Computed values

FrNaHgSe2 [Cmme]; r2SCAN+rVV10; EFG Vzz (Hg) -70.1 ×10²¹ V/m²; EFG asymmetry parameter η at the Hg site 0.11; magnitude of e²qQ/h at the Hg site 656 MHz; highest pure quadrupole resonance frequency of mercury 329 MHz
hexagonal InLa3MnS7 [P63, No. 173]; r2SCAN meta-GGA; magnetic ordering temperature in the mean-field approximation 266 K; Weiss temperature -274 K; total magnon bandwidth W_mag 27 meV; spin-wave velocity along the fastest direction 13 km s⁻¹; lowest magnon velocity 0.81 km s⁻¹
GaN/In0.25Al0.75N, strained to Mg0.0625Zn0.9375O (0001); HSE06+SOC (remark: the electron barrier from the first layer into the second missed its lab check); band offset CBM(In0.25Al0.75N) − CBM(GaN) 0.110 eV
rhombohedral CeIn3Na4S8 [R-3m, No. 166]; r2SCAN meta-GGA; number of electrons in occupied 4f states per Ce atom 1.3; occupied Ce 4f band center relative to the Fermi level -0.36 eV